First-principles data

crystal  space group  theory  energy offset between the first and second valence bands [eV]
monoclinic RbK3Sb2O5  Cm  r²SCAN  0.29
cubic La2ZnSe4  Fd-3m  r²SCAN+rVV10  0.00
cubic ordered Mg0.75Cd0.25Po  P-43m  r²SCAN+rVV10  0.00
trigonal TlAgICl  P3m1  r²SCAN+rVV10  0.00
monoclinic Na4MgGe2Se6  C2  r²SCAN  0.14
trigonal K2Sn2Ge2O7  P-3m1  r²SCAN  1.29
K2SnTeO6  R3  r²SCAN  0.00
Cs4CaU3O12  Im-3m  r²SCAN  0.00
orthorhombic Li4SnSe4  Pnma  r²SCAN  0.00
trigonal Ba2H3Cl  P-3m1  r²SCAN  2.35
orthorhombic FrRbAu2  Amm2  r²SCAN  2.42
TlAl(CO3)2  R-3  r²SCAN  0.23
tetragonal Cs2GeI2Br4  I4/mmm  r²SCAN+rVV10  0.00
monoclinic RbBe2P3O10  C2/c  r²SCAN  0.00
orthorhombic Li6NBr3  Ibca  r²SCAN  0.00
PrNd4N5  I4  r²SCAN  0.00
Na3AlS3  P21/c  r²SCAN  0.00
Cs2KCd2Br7  I4/mmm  r²SCAN+rVV10  0.00
hexagonal YSeF  P63/mmc  r²SCAN  0.00
YSc(BO3)2  R-3  r²SCAN  0.17
LiSn2BrCl4  C2/m  r²SCAN+rVV10  0.66
monoclinic RbIn2TaBr8  P2/m  r²SCAN+rVV10  0.95
orthorhombic PbC2O4·2H2O  Pnma  r²SCAN+rVV10  0.00
SrCaSi2P4  I-4  r²SCAN  1.08
triclinic C8H12N2O4  P-1  r²SCAN+rVV10  0.00
monoclinic BaAlSbS4  P21/m  r²SCAN+rVV10  0.01
Fr3Mg2H7  I4/mmm  r²SCAN  0.11
tetragonal KAlF4  P4/mbm  r²SCAN  0.00
tetragonal Na2H2S  I4/mmm  r²SCAN  0.00
orthorhombic La2PdTe3  Pnma  r²SCAN+rVV10  0.00
Ba2ZnZrSe5  Cmc21  r²SCAN+rVV10  0.00
NaMg2AlS4  I-42m  r²SCAN  0.12